We ran transition-state theory on ωB97M-V//r2SCAN+rVV10 on bis(ethylbenzene)molybdenum adsorbed on Cl-terminated α-cristobalite SiO2(101) (4.9 Cl/nm²) (1.63 nm² cell, gas at 10 Pa) (remark: not checked against measurements) and found that its log10(θ) at adsorption-desorption equilibrium for the intact molecule, 250 °C, reactions ignored is -7.7.
We ran transition-state theory on r2SCAN+rVV10 on the reaction [C6H6N]H* + Ru(EtCp)2 → [C6H6N]Ru(EtCp)* + EtCpH (Ru(EtCp)2 = bis(ethylcyclopentadienyl)ruthenium) at a full inhibitor layer of aniline (bound by aniline → C6H6N* + ½ H2; 4.0 per nm²) on Ru(0001) with a (2×2) overlayer of 0.25 ML O in hcp hollow sites (1.76 nm² cell, gas at 10 Pa) (remark: not checked against measurements; from a constrained structure, not a true saddle; the final products' energy is unknown; with estimated vibrations) and found that its log10 of the net turnover frequency in s⁻¹ at 150 °C, neglecting competing reactions is -55.6, its log10 of the net turnover frequency in s⁻¹ at 250 °C, neglecting competing reactions is -45.1 and its log10 of the net turnover frequency in s⁻¹ at 350 °C, neglecting competing reactions is -37.9.